First-principles data

formula	space group	system	method	computed electronic band gap [eV]	expt.
polar orthorhombic ZrO2	-	under uniaxial strain of +2.4% in the [100] direction, other dimensions fixed	DFT-PBEsol	3.83	unstrained ZrO2 (phase not stated): band gap 5.8 eV
SrAuAs	P63/mmc, #194	+3% biaxial (10-10) strain at constant perpendicular cell length	vdW-DF-C09	0.00	-